First-principles data

When TiGeP2O (space group Cc) is calculated with PBEsol (remark: doubtful: the gap is so narrow that the bands may be inverted), the direction-averaged hole mass mh (harmonic mean) is 0.299 mₑ.